First-principles data

In4Pt3RhBa2 (space group P-4m2, #115)
functional: DFT (r2SCAN)
η of the EFG at Ba: 0.02
electric field gradient Vzz at Rh: 2.38 ×10²¹ V/m²

Sn5Se7 (space group C2/m)
functional: HSE06+SOC
Seebeck coefficient S (undoped, DOS scattering, 300 K): 21 μV/K